At the PBEsol ΔSCF on r2SCAN+rVV10 geometries level, a surface Si atom (bonded to H and 2 Si, and to O of the adsorbate; 1.0 Å below the adsorbate-free surface's top heavy atom) beside reacted RuO4 (split into O2Ru (on Si) and 2 × O (on Si)) on (OH + H)/Si(100)-(2×1) (one pair per dimer, all OH on one side of the row) (adsorbed at an areal density of 0.85/nm²) (remark: its lab check passed, but had no case like this; other products may be lower) shows a Si 2p3/2 BE (vs. E_vac of the adsorbate-free surface, one-point calibration to experiment) of 104.65 eV and an E_B(Si 2p3/2) − E_B(substrate Si 2p3/2) of 0.94 eV. According to PBEsol ΔSCF on r2SCAN+rVV10 geometries, a surface Si atom (bonded to 2 O and C, and to O of the adsorbate; 1.8 Å below the adsorbate-free surface's top heavy atom) beside reacted tBuCOOH (turned into C6H13O2 (with CH3 from the slab, on Si)) on CH₃-terminated amorphous SiO₂ (4.1 Si-CH₃ nm⁻²) (adsorbed at an areal density of 0.69/nm²) (remark: its lab check passed, but had no case like this; one small patch, and a learned potential made the glass; other products may be lower) has a Si 2p3/2 BE (vs. E_vac of the adsorbate-free surface, one-point calibration to experiment) of 106.84 eV and an E_B(Si 2p3/2) − E_B(substrate Si 2p3/2) of -0.99 eV. At the PBEsol ΔSCF on r2SCAN+rVV10 geometries level, a Si atom (bonded to 3 Cl and Si; one of 2 alike) of intact adsorbed Si2Cl6 on Mo(110) (clean surface) (adsorbed at an areal density of 0.89/nm²) (remark: its lab check passed, but had no case like this; at best metastable, as a reacted form is lower) shows a binding energy of the Si 2p3/2 photoemission line (zero at the Fermi level, calibrated using one measured line) of 102.36 eV. According to r2SCAN ΔSCF on r2SCAN+rVV10 geometries, a Si atom (bonded to 4 Cl, and to N of the surface) of intact adsorbed SiCl4 on clean β-Si₃N₄(0001) slab (adsorbed at an areal density of 0.67/nm²) (remark: its lab check passed, but had no case like this; the surface is metastable, as it has a lower form; at best metastable, as a reacted form is lower; less sure, as electrons probably drifted into a level that the hole pulls down) has a Si 2p3/2 BE (vs. E_vac of the adsorbate-free surface, one-point calibration to experiment) of 109.82 eV, an E_B(Si 2p3/2) − E_B(substrate Si 2p3/2) of 3.01 eV and a core-hole screening contribution to the Si 2p3/2 BE shift relative to the substrate signal of -0.57 eV. At the r2SCAN ΔSCF on r2SCAN+rVV10 geometries level, a Si atom (in Cl2HSi; bonded to H and 2 Cl, and to 3 Cu of the surface) of reacted SiHCl3 (split into Cl2HSi (on Cu) and Cl (on Cu)) on Cu(111) (clean surface) (adsorbed at an areal density of 1.14/nm²) (remark: its lab check passed, but had no case like this; other products may be lower) shows a binding energy of the Si 2p3/2 photoemission line (zero at the Fermi level, calibrated using one measured line) of 100.83 eV. According to r2SCAN ΔSCF on r2SCAN+rVV10 geometries, a surface Si atom (bonded to 3 Co and 2 Si, and to 2 O of the adsorbate; 0.1 Å above the adsorbate-free surface's top heavy atom) beside intact adsorbed O3 on Si-terminated bare CoSi₂(111) surface (outermost trilayer Si-Co-Si) (adsorbed at an areal density of 0.91/nm²) (remark: its lab check passed, but had no case like this; at best metastable, as a reacted form is lower) has a binding energy of the Si 2p3/2 photoemission line (zero at the Fermi level, calibrated using one measured line) of 100.36 eV, an E_B(Si 2p3/2) − E_B(substrate Si 2p3/2) of 0.97 eV, a Si 2p3/2 initial-state shift vs. the substrate line of 0.78 eV and a core-hole screening contribution to the Si 2p3/2 BE shift relative to the substrate signal of 0.19 eV. According to r2SCAN ΔSCF on r2SCAN+rVV10 geometries, a surface Si atom (bonded to 4 Ni, and to N of the adsorbate; 0.2 Å above the adsorbate-free surface's top heavy atom) beside intact adsorbed N2O on bare NiSi(010), in the setting Pnma, whose b is the shortest axis (coverage 0.89 per nm²) (remark: its lab check passed, but had no case like this; the thin slab distorts; the surface is metastable, as it has a lower form; at best metastable, as a reacted form is lower; a bond of the surface opens) has a binding energy of the Si 2p3/2 photoemission line (zero at the Fermi level, calibrated using one measured line) of 99.60 eV, an E_B(Si 2p3/2) − E_B(substrate Si 2p3/2) of 0.03 eV, a Si 2p3/2 initial-state shift vs. the substrate line of 0.14 eV and a core-hole screening contribution to the Si 2p3/2 BE shift relative to the substrate signal of -0.11 eV. According to HSE06 ΔSCF on r2SCAN+rVV10 geometries, a Si atom (in H5Si2; bonded to 2 H and Si, and to O of the surface) of reacted Si2H6 (split into H5Si2 (on O) and H (on Al)) on bare (0001) surface of α-Al₂O₃ (adsorbed at an areal density of 0.73/nm²) (remark: its lab check passed, but had no case like this; other products may be lower) has a Si 2p3/2 BE (vs. E_vac of the adsorbate-free surface, one-point calibration to experiment) of 107.05 eV.